Computed values

PET-OMAD-S (machine-learned potential) predicts that a neutral Al vacancy (site 3 of 3) in Sr2CaAl9 (R-3m) (48-atom cell, from the pure elements) has an E_f of 0.99 eV.